Computed values

With DFT-r2SCAN, we obtain for LaZn<sub>2</sub>Ga<sub>2</sub> (space group I4/mmm) a colour CIELAB (L*) of 80, a colour CIELAB (a*) of 3, a colour CIELAB (b*) of 1 and a colour CIELAB (C*) of 3. With r2SCAN+rVV10, we obtain for C<sub>18</sub>H<sub>16</sub>N<sub>2</sub>S<sub>3</sub> (space group C2/c) a formation energy of 0.0 eV per atom.